Calculated properties

SnO2 (P42/mnm) with S on 1.04% of the O sites (5.7×10²⁰ cm⁻³), periodic array of neutral dopants, at the undoped r2SCAN lattice, site symmetry m, no spin-orbit coupling by r2SCAN (remark: not checked against measurements; another form is close in energy, and other methods may prefer it) -> calculated mean position of the S p gap level above E_VBM 0.39 eV, calculated lower edge of the S p gap level relative to the VBM 0.38 eV, calculated upper bound of the S p-derived gap state, referenced to the valence band edge 0.41 eV, occupation of the S p level between the VBM and CBM 100 %, sulfur share of the sulfur p level in the band gap 47 %